1. theta-Al₂O₃, interstitial lanthanum (Laᵢ) diffusion, path: the lowest for long-range travel along one line, charge +3: DFT (r2SCAN) (remark: a rival form or path lies close; it may have changed its form; not checked against measurements) activation energy for migration under -2% biaxial strain in the (001) plane 1.835 eV